How well do first-principles methods describe KClF4 (I4/mcm)?

Lattice constant a
- calculated, r²SCAN: 6.061 Å
- lab: 6.18 Å (KBrF4 type)